Simulation summary

Q: What does HSE give for W on the Te site in beta-tellurium trioxide (1 in 8) (remark: doubtful: two programs disagree under PBEsol)?
A: The substitution energy is -4.8 eV.

Task: estimate the GGA-PBEsol result for ordered Ba0.25Sr0.75S(110) surface (P4/mmm, #123) (12.2 Å film).
Answer: electron affinity 2.2 eV

Task: estimate the r²SCAN result for Fe4Al3Si(110) surface (P4/mmm, #123) (4.0 Å film) (remark: doubtful).
Answer: work function 4.5 eV

Q: What does r2SCAN+SOC give for the neutral Hf self-interstitial in Hf6FeGe2 (P31m, #157) (27-atom cell)?
A: The density of states within about 0.4 eV of the Fermi level is 0.773 states/eV per atom.

Q: What does HSE give for a neutral Ga interstitial in SrGa2B2O7 (Cmcm) (48-atom cell)?
A: The calculated widest gap near the Fermi level is 2.187 eV, the calculated gap between filled and empty levels is 1.414 eV, the net spin moment of the cell is 1 μB and the largest spin moment on one atom is 0.138 μB.

Task: estimate the GGA-PBEsol result for a neutral Cr-on-S antisite (next to 3 Cr and 1 Zn) in Cr4AgZnS8 (I-4m2) (28-atom cell, from the pure elements).
Answer: defect formation energy 4.2 eV

Q: What does HSE give for the (010) surface of Rb2AgTaS4 (Fddd) (16.9 Å film)?
A: The surface energy is 0.2 J/m2.

Q: What does GGA-PBEsol give for KLaSn2O6 (I-42m, #121)?
A: The volume is 13 Å³/atom.